4H-SiC (space group P63mc), F on C's site next to a vacancy of Si, 4H polytype, charge -2, spin 1/2, on the hexagonal site of Si and the quasi-cubic site of C, about C1 symmetry, nucleus: Si with 4 C at 1.84 to 1.89 Å, 1.84 Å from the atom with the most spin | DD-PBE0 on HSE06 geometries | spin density integrated over the atom's Voronoi cell: 0.010 electrons
tetragonal (P42/nmc) HfO2 with Ti on 18.8% of the cation sites, stress-free, one quasi-random Hf26Ti6O64 cell | LDA (remark: the same calculation in r2SCAN+rVV10 missed its lab check; the tetragonal cell is distorted, and is tetragonal only on average; the cell is held, and may deform if free) | direction-averaged clamped-strain static permittivity: 42.2 | smallest principal component of the clamped static dielectric tensor: 20.4 | median principal value of the static relative permittivity tensor, constant strain: 44.2 | highest principal static relative permittivity at constant strain: 62.1
the gas-phase dissociative ionization e⁻ + TaF3Cl → TaF3 + Cl⁺ + 2 e⁻ | CCSD(T)//ωB97X-D3(BJ) (remark: not checked against measurements) | 0 K thermochemical limit for the reaction: 16.91 eV
pristine W(110), reaction Hf(OtBu)4 → C16H35HfO4* + H* (by C-H scission; Hf(OtBu)4 = tetrakis(tert-butoxo)hafnium) at a full inhibitor layer of 3-hexyne (bound by hexyne → C6H9* + ½ H2; 3.4 per nm²), less one molecule per cell,, 1.48 nm² surface unit cell | optB88-vdW//r²SCAN+rVV10 (remark: not checked against measurements; an unconfirmed saddle) | apparent barrier (transition state vs. separated reactants): -0.02 eV | change in transition-state energy due to the inhibitor (inhibited − uninhibited, most favorable site on each): 2.34 eV
interstitial H in amorphous In-Ga-Zn oxide (In:Ga:Zn = 1:1:2), 162-atom sample no. 8, Fermi level at the conduction band minimum, against ½H2 | DD-PBE0 (remark: a learned potential made the glass; not checked against measurements; includes a lasting rearrangement of the glass) | defect formation energy at the lowest-energy site (q = -1, OH beside two trapped electrons): -0.58 eV
α-quartz SiO₂(0001) with a geminal silanol density of 9.7 × 10^14 OH/cm², etch step (*O)2SiF2 + HF(g) + H2O(g) → (*O)SiF3 + *OH + H2O(g) (HF breaking the Si-O back bond, with H2O as the proton's relay), surface unit cell of 1.44 nm² | ωB97M-V//r²SCAN+rVV10 with a CCSD(T) cluster correction (remark: not checked against measurements; a better way to the gas may need less) | desorption energy of the gaseous reaction product: 0.54 eV
gas-phase reaction AlMe2(NMe2) → AlHMe2 + MeN=CH2 | CCSD(T)//PBE0-D3(BJ) (remark: not checked against measurements) | molar enthalpy of reaction, Δ_rH_m, at 298 K: 186.7 kJ/mol
the reaction SiFI2* → SiFI* + I* on Si-terminated hexagonal MoSi2(10-11) | r²SCAN+rVV10//rev-vdW-DF2 (remark: not checked against measurements; an adsorbate has partly split; the surface itself rearranges) | reaction energy E_rxn, non-interacting separate adsorbates: -0.92 eV
dissociation of adsorbed CH₂OH into adsorbed CHOH and H on the Ni/Si-terminated NiSi(111) surface | RPBE//rev-vdW-DF2 (remark: the barrier may be too low, as DFT didn't follow the whole path) | activation barrier relative to the adsorbed reactant: 1.16 eV
aqueous-phase [Pd(C₃H₄N₂)(H₂O)₃]2+, square planar, singlet, ligand bound by 1 ring N, protonated at ring N; ligand, in any protonation state: pyrazole | B3LYP-D4/C-PCM with no outer waters | palladium–ring nitrogen bond length: 1.984 Å | shortest Pd–OH2 bond length: 2.050 Å | length of the longest palladium–water bond: 2.070 Å
B at the Σ11 (113)[1-10] symmetric tilt grain boundary in fcc Cu, 1.18 solute atoms per nm² | RPBE (remark: the same calculation in r2SCAN missed its lab check) | ΔE_seg of the lowest-energy segregation site vs. the most stable bulk Cu site (negative = favourable): -0.97 eV
gaseous CH3SiH2CH2SiH2 | ωB97M-V//ωB97X-D3(BJ) (remark: not checked against measurements) | adiabatic electron affinity: 1.47 eV
aqueous-phase reaction of HF₂⁻ with the hydrogen-terminated Si10 cage that cleaves the Si(OH)-Si bond at a corner representing the (111) surface, extra explicit waters: 3, etchant: 1 M, mechanism: associative | ωB97M-V/SMD//B3LYP-D4 (remark: this method missed its lab check) | Gibbs free energy of activation ΔG‡ at 25 °C for the greatest climb from the reactants or any previously reached minimum: 73.7 kJ/mol | base-10 logarithm of the per-bond Eyring rate in s⁻¹ at 25 °C and an etchant concentration of 1 mol L⁻¹: -0.1 | decimal logarithm of the second-order Eyring rate coefficient per bond in dm³ mol⁻¹ s⁻¹ at 25 °C and infinite dilution: -0.1
m-HfO₂, H-N pair (Hᵢ–N_{O}), charge +1, spin 1/2, on the O site with 3 Hf at a mean 2.08 Å, about C1 symmetry, nucleus: H with 1 N at 1.03 Å and 1 Hf at 2.47 Å, part of the defect, 1.03 Å from the atom with the most spin | PBEsol on HSE06 geometries (remark: this charge is never the stable one) | isotropic hyperfine constant a of the ¹H nucleus: -33.2 MHz | T(¹H) (A∥ = A_iso + 2T): 21.1 MHz | spin density integrated over the atom's Voronoi cell: 0.035 electrons
elementary step CNH* + * → CN* + H* on tetragonal WSi₂(112) with Si termination | harmonic transition-state theory on optB88-vdW//rev-vdW-DF2 (remark: the same calculation in rev-vdW-DF2 missed its lab check on barriers; the surface itself rearranges) | log10 of the forward rate constant in s⁻¹ at 200 °C: 4.7 | log10 of the forward rate constant in s⁻¹ at 300 °C: 6.4 | log10 of the forward rate constant in s⁻¹ at 400 °C: 7.7
otherwise H-covered Si(001)-2×1, band of the bend of SiH bonded to three Si (2 modes per cell) at the reacting site after the step Si2H6(g) → Si2H5* + H* (at the two atoms of one dimer (bare Si and bare Si)), 2.4 nm² cell | rev-vdW-DF2 (remark: not checked against measurements; the product may have lower forms) | IR intensity per cell with the field normal to the surface: 0.4 km/mol
MoN* + * → Mo* + N* on Mo(110), with * a surface site | RPBE//rev-vdW-DF2 (remark: this method puts whole depositions too far uphill) | reaction energy E_rxn, non-interacting separate adsorbates: -0.03 eV
sinoite (Si₂ON₂), substitutional Ir impurity at the Si site (Ir_{Si}) | r²SCAN | distance between Ir and its nearest neighbor N in the -2 charge state: 1.98 Å | displacement of Ir from the lattice site in charge state -2: 0.61 Å | distance between Ir and its nearest neighbor N in the -3 charge state: 2.02 Å | displacement of Ir from the lattice site in charge state -3: 0.68 Å | distance between Ir and its nearest neighbor N in the -4 charge state: 2.08 Å | displacement of Ir from the lattice site in charge state -4: 0.74 Å
pristine Co(0001), reaction Mo(MeCp)(CO)2(NO) → Mo(MeCp)(CO)(NO)* + CO* (Mo(MeCp)(CO)2(NO) = dicarbonyl(methylcyclopentadienyl)(nitrosyl)molybdenum), at a gas pressure of 10 Pa, in a 0.84 nm² simulation cell | transition-state theory on optB88-vdW//r²SCAN+rVV10 (remark: r2SCAN+rVV10 missed its lab check on sticking probabilities; a higher saddle may lie on the way) | lg(k/s⁻¹) for the reaction starting from the adsorbed state, 250 °C: 10.2
CoSi₂, open step edge parallel to [11-2] between (111) terraces, fluorite structure, unreconstructed, terraces terminated by a complete Si-Co-Si trilayer, single-layer step, from vicinal (153) with terrace width 5.6 Å, third most stable edge termination in PBEsol at mid-range chemical potentials, lowest-coordinated atom 4-fold Co, Si deficit of 1 per period relative to bulk plus terraces | PBEsol (remark: such dipoles came out smaller than the few measured ones) | step-induced dipole moment μ per edge repeat (μ > 0 lowers the work function): 0.709 D
amorphous HfOF₂ model, reaction Hf* + 4 F* + SiCl4(g) → Hf vacancy + HfF3Cl(g) + SiFCl3(g) at a top Hf atom (originally bonded to 6 F), surface unit cell of 1.39 nm² | rev-vdW-DF2//r²SCAN+rVV10 (remark: r2SCAN+rVV10 missed its lab check on which materials etch; one site of one small amorphous model) | ΔE_overall per atom removed: 1.98 eV
the gas-phase reaction [Sr(NEtMe)2]2 → 2 Sr(NEtMe)2 | PBE0-D3(BJ) (remark: not checked against measurements) | Δ_dissH(298 K): 237.1 kJ/mol | entropy change of the reaction at 298 K and 1 bar: 198 J/(mol K)
a-InGaZnO₄ at a low density of 5.53 g/cm³, Ga atom (bonded to 4 O; 3.77 Å from the defect) at interstitial H (charge +1; as a hydroxyl; nearest metals In at 2.5 Å, Zn at 2.6 Å, Zn at 2.8 Å, Ga at 2.9 Å and Zn at 3.2 Å) | r²SCAN (remark: not checked against measurements; a learned potential made the glass; without the cell's charged background, about 0.2 eV higher per unit of positive charge; with the core hole its sign may differ) | initial-state gallium 1s core-electron binding energy minus its mean value in the film without defects: 0.08 eV | ΔE_B(Ga 1s, initial state) with respect to the same site in the defect-free cell: 0.04 eV
gas-phase ion-pair formation e⁻ + MeSH → SMe⁺ + H⁻ + e⁻, parent molecule: methanethiol | B2GP-PLYP-D3(BJ)//ωB97X-D3(BJ) (remark: not checked against measurements) | 0 K thermochemical limit for the reaction: 12.17 eV
gas-phase reaction Al(N(CH3)2)3 → AlH(N(CH3)2)2 + CH3NCH2 | rev-vdW-DF2//PBE0-D3(BJ) (remark: not checked against measurements) | 298 K enthalpy of reaction: 153.8 kJ/mol
bare Rh(111) surface, surface Rh atom (bonded to 9 Rh, and to Al of the adsorbate; level with the adsorbate-free surface's top heavy atom; one of 2 alike) beside the adsorbed product of the step AlCl3 → AlCl2* + Cl*, coverage 1.01 × 10¹⁴ cm⁻² | r²SCAN ΔSCF on r²SCAN+rVV10 geometries (remark: its lab check passed, but had no case like this; the product may have lower forms) | Rh 3d5/2 XPS peak position on a Fermi-referenced binding-energy scale calibrated with one measured line: 306.86 eV | Rh 3d5/2 binding energy shift relative to the substrate peak: -0.36 eV | initial-state Rh 3d5/2 chemical shift referenced to the substrate signal: -0.53 eV | final-state (screening) contribution to the Rh 3d5/2 binding energy shift from the substrate line: 0.17 eV
isolated neutral Ne–Re atom pair, projectile: Re, target: Ne at rest, energy: lab frame, scattering: classical, potential: repulsive part, state: lowest found | scalar-relativistic r²SCAN (remark: not checked against measurements) | nuclear stopping cross section at 1023 eV: 601 eV Å² | nuclear stopping cross section at 3068 eV: 1070 eV Å² | nuclear stopping cross section at 10227 eV: 1880 eV Å² | nuclear stopping cross section at 30682 eV: 2810 eV Å²
dissociative ionization of gaseous SiH₂(OH₂) to SiH₂⁺ + H₂O + 2e⁻ by electron impact | B2GP-PLYP-D3(BJ)//ωB97X-D3(BJ) (remark: not checked against measurements) | 0 K thermochemical limit for the reaction: 9.45 eV
isolated neutral Cs–Pb atom pair, lowest-lying state found, measured from the free-atom dissociation limit | scalar-relativistic ωB97M-V (remark: not checked against measurements; lacks spin-orbit coupling, which matters here) | pair potential V(r) at r = 2 Å: 10.15 eV | pair potential V(r) at r = 2.2 Å: 4.833 eV | pair potential V(r) at r = 2.4 Å: 2.066 eV | pair potential V(r) at r = 2.6 Å: 0.651 eV | pair potential V(r) at r = 2.8 Å: -0.294 eV | pair potential V(r) at r = 3 Å: -0.930 eV
HfZrO₄ (space group No. 7), substitutional Cu impurity at the Hf site (Cu_{Hf}), polar orthorhombic phase, Hf and Zr in alternate (001) planes, charge 0, spin 3/2, about C1 symmetry, nucleus: Cu with 6 O at 1.96 to 2.17 Å, part of the defect and with the most spin | DD-PBE0 on HSE06 geometries (remark: transition-metal guests' couplings missed their lab check; a lower, rearranged state exists; the orbital term is left out, and may be large) | axial hyperfine parameter b of copper-63 (A∥ = a_iso + 2b): 14.7 MHz
gaseous Si(CH3)3(N(CH3)2) | ωB97X-D3(BJ) | dipole moment μ: 0.31 D
a-InGaZnO (In:Ga:Zn = 4:1:1), O atom (bonded to 4 In; 3.24 Å from the defect) at interstitial H (charge +1; as a hydroxyl; nearest metals Ga at 2.5 Å, In at 2.5 Å, In at 2.5 Å, Zn at 2.7 Å and In at 3.3 Å) | HSE06 on r²SCAN geometries (remark: such values missed their lab check; a learned potential made the glass) | ¹⁷O quadrupole coupling constant (C_Q): 2.51 MHz